DFT results

* substitutional N on an O site near the amorphous Al2O3/amorphous InGaZn4O7 interface, a-InGaZn4O7 side, 1.0 Å from interface 1, local coordination 1 Al + 2 Ga + 1 Zn: r²SCAN (remark: one site in one model; a metastable level in HSE06; the glass itself may hold the carrier; the same calculation in HSE06 missed its lab check) 0/-1 CTL referenced to the VBM of amorphous InGaZn4O7 0.55 eV
* bare Ir(111), surface Ir atom (bonded to 9 Ir, and to C of the adsorbate; 0.2 Å above the adsorbate-free surface's top heavy atom) beside the adsorbed product of the step Ni(CO)4 → Ni(CO)3* + CO*, coverage 0.98 per nm²: PBEsol ΔSCF on r²SCAN+rVV10 geometries (remark: its lab check passed, but had no case like this; the product may have lower forms) BE(Ir 4f7/2) relative to the Fermi edge with single-line experimental calibration 60.97 eV, ΔBE(Ir 4f7/2) vs. the substrate peak 0.16 eV